Cu2CdSnSTe3 in Cm, #8, pressurized to 2 GPa
functional: DFT-PBEsol
density of states N(E) averaged over approximately EF ± 0.2 eV: 0.042 states/eV per atom

BeZnSeTe in Pmm2, #25, under uniaxial strain of +1% in the [001] direction
functional: PBEsol on HSE06 bands+SOC
one-third of the trace of the electron mobility tensor at 300 K: 367.1 cm²/(V s)
electron mobility μe in the loading direction at T = 300 K: 355.5 cm²/(V s)
μn (⊥ stress, avg., 300 K): 372.9 cm²/(V s)
hole mobility μh at 300 K (averaged over directions): 194.2 cm²/(V s)
hole mobility along the stress direction at 300 K: 144.1 cm²/(V s)
average hole mobility perpendicular to the stress at 300 K: 219.3 cm²/(V s)

Cd4SeTe3 in P-4m2, #115
functional: DFT-r2SCAN
V/N: 33.6 Å^3/atom

IrSi2 in Cmce, #64
functional: DFT-HSE06
formation energy from the elements: -0.61 eV per atom

Si3C in R-3m
functional: BEEF-vdW
formation energy from the elements: 0.29 eV per atom

LiCu2BiS4 in I-42m, #121
functional: r2SCAN+SOC
formation energy from the elements: -0.46 eV per atom

MgHg2Se2Te in Imm2, #44
functional: PET-OMat-S (machine-learned potential)
V/N: 31.6 Å^3/atom

ZrTi2Se6 in R-3
functional: DFT-PBEsol
density of states N(E) averaged over approximately EF ± 0.2 eV: 0.270 states/eV per atom